Computed values

Formula & Space group & System & Functional & Remark & Result \\
\hline
RuSi & Pm$\bar{3}$m & Ir hopping between interstitial positions & r2SCAN & - & Bader atomic charge of iridium in the transition-state configuration -1.39 e; transition-state iridium magnetic moment 0 μ_B; saddle-point relaxation volume 30.3 Å³; d$_{min}$(Ir-Si) at the TS 2.46 Å; d$_{min}$(Ir-Ru) at the TS 2.68 Å \\
NiSi$_2$ & Fm$\bar{3}$m & vacancy-assisted Ir migration, starting from Ir_Si + V_Si, lowest-energy pair with Ir moved to the Ni site & r2SCAN & - & Bader atomic charge of iridium in the transition-state configuration -1.12 e; transition-state iridium magnetic moment 0 μ_B; saddle-point relaxation volume -8.1 Å³; d$_{min}$(Ir-Si) at the TS 2.42 Å; d$_{min}$(Ir-Ni) at the TS 2.51 Å \\
Ir(111) surface with a 1/4 ML (2×2) oxygen overlayer in fcc hollow sites & - & surface Ir atom (bonded to O and 9 Ir, and to Cl of the adsorbate; 1.2 Å below the adsorbate-free surface's top heavy atom) beside reacted SOCl2 (split into ClOS (on Ir and O) and Cl (on Ir)), surface concentration Γ = 0.98 nm⁻² & r²SCAN on r²SCAN+rVV10 geometries & other products may be lower & Bader effective charge of iridium in the ground state 0.29 e; QTAIM charge of Ir in the presence of the core hole, including the hole's charge 0.12 e \\